Calculated properties

Within rev-vdW-DF2, the reaction CNC* → CN* + C* on Ni(111) is found to have a TS C···N distance (bond cleavage) of 1.92 Å, an absolute value of the transition-state imaginary frequency, frozen slab of 322 1/cm, a net Bader charge of the adsorbate at the transition state of -0.93 e and a ZPE correction to Ea,fwd of -0.04 eV.

Within rev-vdW-DF2, CH3C(CH2)(CH3)N* dissociation to CH3C(CH2)CH3* and N* on β-Mo2N(001) (Mo/N termination) is found to have a TS C···N distance (bond cleavage) of 2.22 Å, an absolute value of the transition-state imaginary frequency, frozen slab of 359 1/cm, a net Bader charge of the adsorbate at the transition state of -1.23 e and a ZPE correction to Ea,fwd of -0.07 eV.

the reaction CH3N* → CH3* + N* on Cu(111) was studied in rev-vdW-DF2, where its TS C···N distance (bond cleavage) equals 2.21 Å, its absolute value of the transition-state imaginary frequency, frozen slab equals 280 1/cm, its net Bader charge of the adsorbate at the transition state equals -0.82 e and its ZPE correction to Ea,fwd equals -0.10 eV.

*CH2NH2 → *CH2 + *NH2 on the Si-terminated (10-12) facet of NbSi2 was studied in rev-vdW-DF2, where its TS C···N distance (bond cleavage) equals 2.10 Å, its absolute value of the transition-state imaginary frequency, frozen slab equals 380 1/cm, its net Bader charge of the adsorbate at the transition state equals -0.86 e and its ZPE correction to Ea,fwd equals -0.14 eV.

Within rev-vdW-DF2, the reaction CNH2* → NH2* + C* on Si/Ti-terminated C54-TiSi2(131) (axes a < b < c) (remark: the surface itself rearranges) is found to have a TS C···N distance (bond cleavage) of 2.12 Å, an absolute value of the transition-state imaginary frequency, frozen slab of 386 1/cm, a net Bader charge of the adsorbate at the transition state of -2.20 e and a ZPE correction to Ea,fwd of -0.11 eV.

Within rev-vdW-DF2, N atom transfer from adsorbed CCN to the Si-terminated Mo3Si(110) surface, leaving C2* is found to have a TS C···N distance (bond cleavage) of 2.03 Å, an absolute value of the transition-state imaginary frequency, frozen slab of 398 1/cm, a net Bader charge of the adsorbate at the transition state of -3.42 e and a ZPE correction to Ea,fwd of -0.07 eV.

Within rev-vdW-DF2, the reaction CN* → C* + N* on Si-terminated ZrSi2(021) (axes c < a < b) is found to have a TS C···N distance (bond cleavage) of 1.95 Å, an absolute value of the transition-state imaginary frequency, frozen slab of 366 1/cm, a net Bader charge of the adsorbate at the transition state of -3.17 e and a ZPE correction to Ea,fwd of -0.06 eV.